First-principles data

Within HSEsol, a neutral As vacancy (site 1 of 2) in In8N3As5 (I-4m2, No. 119) (periodic cell with 32 atoms) is found to have an electronic density of states near the Fermi level (within about 0.4 eV) of 0.103 states/eV per atom.

A (10-10) film of Y2Pt4InAl (about 8 Å thick, with Ni for the outermost Pt) was studied in HSE06, where its computed bandgap energy equals 0.00 eV.